| Compound | System | Method | Remark | Average ICOHP of the F-Ir bonds for added F coordinated to 2 Ir [eV] | Mean F-Ir bond order (ICOBI) for added F bonded to 2 Ir |
|---|---|---|---|---|---|
| F-covered Ir(100) at a coverage of 6.8 F atoms/nm², starting from the clean surface | 1.18 nm² cell | r2SCAN+rVV10 | from a provisional projection | -2.36 | 0.26 |